Simulation summary

compound; case; method; min ∠C-Ru-C [deg]; max. bond angle C-Ru-C [deg]
gaseous RuBr2(CO)3⁺; doublet, cation of: dibromotricarbonylruthenium; ωB97X-D3(BJ); 90; 94